low quartz (SiO$_{2}$), complex of an oxygen-site vacancy and carbon at the silicon position, charge +1, spin 1/2, about C1 symmetry, nucleus: O with 2 Si at 1.62 Å, 1.62 Å from the atom with the most spin, the lower in isotropic coupling's size of 2 such; r2SCAN on HSE06 geometries (remark: this charge is never the stable one; in a test radical the isotropic part was over 25% off the all-electron value); isotropic part of the ¹⁷O hyperfine tensor: -91.3 MHz; b(¹⁷O) in A∥ = a + 2b: -7.49 MHz
monoclinic HfO2 [P21/c], Sn on Hf's site next to a vacancy of O, charge -1, spin 1/2, on the O site with 3 Hf at a mean 2.08 Å, about C1 symmetry, nucleus: O with 3 Hf at 2.08 to 2.14 Å, 2.89 Å from the atom with the most spin; DFT-HSE06; isotropic part of the ¹⁷O hyperfine tensor: -18.4 MHz; b(¹⁷O) in A∥ = a + 2b: -2.40 MHz; e²qQ/h for ¹⁷O: 2.03 MHz; quadrupolar asymmetry parameter η$_{Q}$: 0.36; N↑ − N↓ in the atom's Voronoi cell: 0.031 electrons; spin-up minus spin-down s occupation in the atom's PAW sphere: 0.002 electrons
theta-Al$_{2}$O$_{3}$, oxygen-site vacancy, charge +1, spin 1/2, on the O site with 3 Al at a mean 1.83 Å, about Cs symmetry, nucleus: O with 3 Al at 1.76 to 1.84 Å, 3.42 Å from the atom with the most spin, mean of 2 alike; PBEsol on HSE06 geometries (remark: this charge is never the stable one); isotropic part of the ¹⁷O hyperfine tensor: -15.6 MHz; b(¹⁷O) in A∥ = a + 2b: -2.70 MHz; e²qQ/h for ¹⁷O: 4.02 MHz; N↑ − N↓ in the atom's Voronoi cell: 0.026 electrons